DFT results

## weberite-type Y3TaO7 (space group C2221), Ta antisite on the Y site (TaY), Wyckoff 8c, x = 0.23, y = 0.27, z = 0.26, in the chemical potential limit that most favors the defect
r2SCAN with HSE06 band edges results
remark: further charges may be stable
E_form at the VBM (q = -4): 18.84 eV

## ordered In0.25Al0.75N (space group Cm), N antisite on the Al site (NAl), 2a position with (x, y, z) = (0.5, 0, 0.5)
HSE06 results
remark: further charges may be stable
(2+/+) thermodynamic transition level above the valence band edge: 0.56 eV
(2+/+) thermodynamic transition level below the conduction band edge: 2.95 eV
(+/0) thermodynamic transition level above the valence band edge: 1.69 eV
(+/0) thermodynamic transition level below the conduction band edge: 1.81 eV
(0/−) thermodynamic transition level above the valence band edge: 2.22 eV
(0/−) thermodynamic transition level below the conduction band edge: 1.28 eV

## Pd3Se (space group Cmcm), (001) slab, outermost layer Pd, subsurface Pd2Se
r2SCAN results
work function φ: 4.42 eV

## alpha-GaGeTe, interstitial H (H_i)
r2SCAN+rVV10 with HSE06 band edges results
(+/−) thermodynamic transition level above the valence band edge: 0.17 eV
(+/−) thermodynamic transition level below the conduction band edge: 0.72 eV

## Ge0.867Cr0.133Te (space group R3m), substitutionally disordered alloy
r2SCAN+rVV10 results
ΔEf: -0.06 eV per atom

## AgPO3 (space group P21/c), interstitial Li
r2SCAN with HSE06 band edges results
remark: further charges may be stable
ZPL (h⁺ capture at q = 0): 3.14 eV
Franck–Condon shift for hole capture at charge 0: 1.29 eV
⟨ħω⟩ (h⁺ capture, initial q = 0): 43 meV
crossing-point barrier for nonradiative multiphonon hole capture by the center in charge state 0: 0.67 eV
PL peak position for radiative hole capture by the 0 charge state: 1.85 eV
PL FWHM (300 K, hole capture, initial charge 0): 0.67 eV

## SrY2Si3O10 (space group P-1), Mg on the Y site (MgY), 2i site, fractional coordinates 0.34, 0.24, 0.69, growth regime where this defect forms most readily
r2SCAN with HSE06 band edges results
remark: further charges may be stable
E_form at the VBM (q = 0): 1.46 eV
E_form at the VBM (q = -1): 3.33 eV

## orthorhombic antiperovskite Ca3SiO (space group Pnma), vanadium on the Ca site, Wyckoff position 4c at (-0.0, 0.25, 0.04)
r2SCAN with HSE06 band edges results
number of unpaired electrons per defect of charge 0: 3